Calculated properties

F-modified H-Si(111) (originally one H on each top Si, 0.9 F/nm² in place of H), recoil ejection of SiF from the surface, one run with SiF recoiling as a unit at an initial 8.119 eV along the outward normal, bound to the surface by 3 Si–Si bonds, its Si starting 1.63 Å below the uppermost atom, 1.15 nm² supercell at 0 K; r2SCAN molecular dynamics; gain in potential energy (at 119.8 fs) 6.81 eV